{"formula": "BaLaAgTe2S(130) surface", "sg": "Cmcm", "case": "Ag termination above S", "xc": "r2SCAN+rVV10", "specific surface energy [J/m2]": 0.51}
{"formula": "BaPd4B(011) surface", "sg": "Pnma", "case": "BaPd termination above PdB", "xc": "r²SCAN", "specific surface energy [J/m2]": 1.04}
{"formula": "BaHgSn(0001) surface", "sg": "P63/mmc", "case": "a half layer of Ba termination above HgSn", "xc": "r²SCAN", "specific surface energy [J/m2]": 0.66}
{"formula": "NbFe6Al5", "sg": "Immm", "case": "(100) surface, ending in NbFe6Al5 over NbFe6Al5", "xc": "r²SCAN", "specific surface energy [J/m2]": 1.99}
{"formula": "Sm9Ga4(001) surface", "sg": "I4/m", "case": "Sm9Ga4 termination above Sm9Ga4", "xc": "r²SCAN", "specific surface energy [J/m2]": 1.05}
{"formula": "Ge8Se7S(-112) surface", "sg": "P-1", "case": "Se3S termination above 4 Se", "xc": "r2SCAN+rVV10", "specific surface energy [J/m2]": 0.36}
{"formula": "Cu2CdSiTe2Se2(010) surface", "sg": "Fmm2", "case": "a half layer of Cu termination above Te", "xc": "r2SCAN+rVV10", "specific surface energy [J/m2]": 0.67}
{"formula": "SrBi6O4(PO4)4(001) surface", "sg": "P-1", "case": "Bi termination above O", "xc": "r²SCAN", "specific surface energy [J/m2]": 0.58}
{"formula": "IrVO5", "sg": "C2/c", "case": "(001) surface, ending in half a plane of Ir over O", "xc": "r²SCAN", "specific surface energy [J/m2]": 1.08}
{"formula": "C7H8BNO2(011) surface", "sg": "P212121", "case": "H (out of CH2) termination above 2 H (out of CH3O), CH, CH, CHO (out of CH3O), 2 H, HO, C, C, CH (out of CH2) and CHB", "xc": "r2SCAN+rVV10", "specific surface energy [J/m2]": 0.15}
{"formula": "Ca2Pd2Ga(11-1) surface", "sg": "C2/c", "case": "Ga termination above Ca", "xc": "r²SCAN", "specific surface energy [J/m2]": 0.96}
{"formula": "GaAl3Sb4(100) surface", "sg": "P-43m", "case": "a half layer of Al termination above 2 Sb", "xc": "r2SCAN+rVV10", "specific surface energy [J/m2]": 1.00}
{"formula": "thorium orthogermanate(110) surface", "sg": "I41/amd", "case": "2 O termination above ThGe", "xc": "r²SCAN", "specific surface energy [J/m2]": 1.19}
{"formula": "thallium mononitrate-III(010) surface", "case": "a half layer of Tl termination above O, N2O4, O, 2 Tl and O", "xc": "r²SCAN", "specific surface energy [J/m2]": 0.17}
{"formula": "Fe3Pt", "sg": "Fm-3m", "case": "(110) surface, ending in Fe3Pt over Fe3Pt", "xc": "r²SCAN", "specific surface energy [J/m2]": 2.12}
{"formula": "ThSiSe", "sg": "I4/mmm", "case": "(103) surface, ending in half a plane of Si over Se", "xc": "r²SCAN", "specific surface energy [J/m2]": 1.16}